Simulation summary

* Ga<sub>4</sub>Al<sub>2</sub>P<sub>3</sub>As<sub>3</sub> (space group P-4m2): r²SCANh calculated smallest direct gap 2.234 eV
* ordered Zn<sub>0.25</sub>Cd<sub>0.75</sub>S<sub>0.25</sub>Se<sub>0.5</sub>Te<sub>0.25</sub> (space group Cm), uniaxial strain ε = +1% along [010]: HSE06 calculated smallest direct gap 1.400 eV, energy relative to the unstrained structure 0.437 meV/atom, uniaxial stress (+ tensile, − compressive) 0.501 GPa